formula  symmetry  functional  maximum on-site magnetic moment [Bohr magnetons]  magnetization [T]  min(E<sub>non</sub>-FM) − E<sub>FM</sub> [meV per magnetic atom]
K<sub>3</sub>NaNi<sub>2</sub>O<sub>4</sub>  C2/m, #12  r2SCAN+U  1.37  0.00  -8